Within DFT-PBEsol, Sc₆O₅N (P3̄m1) is found to have a magnetic moment per atom of 0.00 Bohr magnetons per atom. Within DFT-r2SCAN, TiBi₈F₆ (Pmmn) is found to have an atomic volume of 27.3 Å^3/atom. SnCl₂ (P3̄m1) was studied in r²SCAN+rVV10, where its E_f equals -1.12 eV per atom. When SnCl2 (phase not stated) is measured, the formation enthalpy is -325.1 kJ/mol (298 K, marked uncertain). TiSn3O8 (Cmmm) was studied in DFT-r2SCAN, where its ion-clamped dielectric constant equals 4.66, its frequency of the softest optical mode at the Brillouin-zone center equals 126 cm^-1 and its highest zone-centre phonon wavenumber with the longitudinal-optical (LO) correction equals 772 cm^-1.